1. Mo3NbSe6Te2 (P3m1), P_Te defect (site 1 of 2), 1 out of 8: r2SCAN+rVV10 density of states within about 0.4 eV of the Fermi energy 0.359 states/eV per atom
2. Al4AsPSb2 (Amm2): r2SCAN V/N 25.4 Å3/atom
3. AuBaGa2 (Cmcm): PBEsol V/N 23.9 Å3/atom
4. MgTi2Pd4Zn (R-3m), neutral Mg vacancy, 32-atom cell: N12 density of states within about 0.4 eV of the Fermi energy 0.937 states/eV per atom